First-principles data

compound; space group; functional; Cu 3d orbital occupancy per atom; centre of gravity of the occupied Cu 3d states with respect to the Fermi energy [eV]; Ge 4s orbital occupancy per atom; centre of gravity of the occupied Ge 4s states with respect to the Fermi energy [eV]; Ge 4p orbital occupancy per atom; Se 4p orbital occupancy per atom
CuGeSe3; C2/m; r2SCAN+rVV10; 9.6; -2.74; 1.3; -9.95; 2.3; 4.4